Calculated properties

1. outward diffusion of S at the Si-terminated tetragonal MoSi2(112) surface, 1.2 S atoms/nm², from its most stable site up to 2.15 Å deep to that on the surface: BEEF-vdW on rescaled rev-vdW-DF2 geometries (remark: not checked against measurements; metastable, as a structure with a displaced host atom lies over 1 eV lower; the saddle leads to a state with a displaced host atom; not the effective barrier, as the route passes a lower minimum that would trap the atom) saddle-point energy relative to the initial site, ZPE not included 0.21 eV
2. SiMe3F adsorbed on bare monoclinic ZrO2(-111), coverage 0.75 per nm², reacted: split into SiC3H9 (on O) and F (on Zr), 1 Si-F bond opened: rev-vdW-DF2//r²SCAN+rVV10 (remark: not checked against measurements; other products may be lower) ΔE_ads, reactive, from the gas phase (exothermic < 0) -1.78 eV